DFT results

Formula & Symmetry & System & Theory & Remark & Electron band mass [mₑ] & experimental value \\
\hline
K2AuI2Br3 & P1 & - & PBEsol & doubtful & 0.14 & - \\
gold monoiodide & C2/m & sheet, 1L nanosheet & HSE06+D3(BJ) & doubtful & 1.19 & - \\
lead zirconium oxide & R-3 & - & LDA & - & 0.92 & - \\
Cs2LiSb & Cmcm & - & r2SCAN & - & 0.22 & - \\
ordered HfSe0.5S1.5 & Pm & - & rVV10 & - & 0.50 & - \\
Ba2SrCaS4 & P2/m & - & HSE06 & doubtful & 0.44 & - \\
InGa3Al8As12 & Cm & - & SCAN & doubtful & 0.33 & - \\
Y2CBr2 & R-3m & sheet, 3 layers & r2SCAN+D3(BJ) & - & 0.37 & - \\
Cu2SiSe3 & Cmc21 & - & PBEsol & - & 0.08 & - \\
Sb3AsSe6 & P21/m & sheet, layer count 2 & HISS & - & 0.22 & - \\
aluminium sulphide & Cmc21 & - & rVV10 & - & 0.59 & - \\
Cs3Tl2GaO6 & C2/m & - & PBEsol & - & 0.28 & - \\
Sr3TaN3 & Cmcm & - & r2SCAN & - & 0.78 & - \\
YGaN2 & P3m1 & - & PBEsol & - & 0.14 & - \\
Ca3Bi3As2PSeS2 & P1 & - & mTASK & - & 0.87 & - \\
bismuth(III) telluride & Pnma & - & LDA & doubtful & 0.20 & Bi2Te3 (tetradymite, R-3m): electron mass 0.58 m_e (density-of-states) \\
Zr3S2Se4 & C2/m & sheet, layer count 3 & rVV10 & doubtful & 0.44 & - \\
ordered WSe0.5Te1.5 & P21/m & - & vdW-DF2 & - & 0.59 & - \\
ordered SrTa0.5Nb0.5NO2 & I4 & - & LDA & - & 0.50 & - \\
CdAl4Sb4Se & Cm & - & TM & - & 0.15 & - \\
2H-tin(IV) sulfide & P-3m1 & sheet, layer count 5 & PBEsol+D3(BJ) & - & 0.38 & - \\
Na3Sr2CaSb2Bi & Amm2 & - & r2SCAN & - & 0.21 & - \\
ordered YTa0.5Nb0.5N2O & Pm & - & HSE06 & doubtful & 1.08 & - \\
YSc2N3 & P21/m & - & mTASK & doubtful & 0.26 & - \\